EAM (force field) gives Mg$_5$Au$_3$ intermetallic (I4/mcm) (remark: without LO-TO splitting) a highest zone-center phonon frequency of 540 cm-1.
r2SCAN+rVV10 predicts that a neutral vacant platinum site (site 1 of 4) in ordered PtS$_{1.25}$Te$_{0.75}$ (Pm) (24-atom supercell) has a density of states within about 0.4 eV of the Fermi level of 0.334 states/eV per atom.
DFT (r2SCAN) gives a slab model of the (100) surface of BaPdSn$_3$ intermetallic (approximately 10 Å thick, with Au on the outermost Pd sites) a work function of 3.7 eV.
r2SCAN+SOC gives a neutral vacant palladium site in Sc$_4$PdNi$_2$Cu intermetallic (R$\bar{3}$m) (32-atom supercell, elemental reference states) a formation energy of 2.2 eV.